First-principles data

- VPt2Pd6 (space group Fmmm), (100) surface, 7.7 Å film: HSE DOS near E$_{F}$ (about ±0.2 eV) 0.667 states/eV per atom
- PdRuLa$_{2}$ (space group #225): r2SCAN+SOC DOS near E$_{F}$ (about ±0.2 eV) 0.568 states/eV per atom, average Fermi velocity 3.819 10⁵ m/s
- ZnCo$_{3}$ (space group #187), (11$\bar{2}$0) face, 5.0 Å slab: HSE12s (remark: doubtful: the cells may be in different spin or electronic states, so their differences needn't come from the stated change) DOS near E$_{F}$ (about ±0.2 eV) 0.314 states/eV per atom, spin polarisation near the Fermi level -9.86 %, highest spin magnetic moment among all atomic sites 2.360 μ_B
- Zn$_{2}$IrSr (space group #194): MGGAC DOS near E$_{F}$ (about ±0.2 eV) 0.513 states/eV per atom
- AuMn$_{4}$C$_{2}$As (space group #187): r²SCAN DOS near E$_{F}$ (about ±0.2 eV) 0.386 states/eV per atom, spin polarisation near the Fermi level -6.83 %, highest spin magnetic moment among all atomic sites 2.748 μ_B
- RhZr$_{2}$Mg (space group #99), (110) face, 9.1 Å slab: r²SCAN DOS near E$_{F}$ (about ±0.2 eV) 0.754 states/eV per atom
- TaHf$_{2}$Se$_{6}$ (space group #148), 2D sheet, 2L: v2-sregTM DOS near E$_{F}$ (about ±0.2 eV) 0.425 states/eV per atom
- CuPtZr$_{4}$ (space group #97), (100) face, 10.0 Å slab: r2SCAN+SOC DOS near E$_{F}$ (about ±0.2 eV) 1.159 states/eV per atom
- ZnNiPtTi (space group #119): DFT-LDA (remark: doubtful: the average over energy may be far from the value at the Fermi level itself, and can even change the other way) DOS near E$_{F}$ (about ±0.2 eV) 0.664 states/eV per atom
- CoRuZrHf (space group #216), (110) face, 4.5 Å slab: r²SCAN DOS near E$_{F}$ (about ±0.2 eV) 0.815 states/eV per atom, spin polarisation near the Fermi level -17.93 %, highest spin magnetic moment among all atomic sites 1.076 μ_B
- RuV$_{7}$ (space group #139), (100) face, 10.5 Å slab: GGA-PBEsol DOS near E$_{F}$ (about ±0.2 eV) 1.114 states/eV per atom
- Al$_{3}$Ni$_{2}$Pd (space group #123): MS0 DOS near E$_{F}$ (about ±0.2 eV) 0.384 states/eV per atom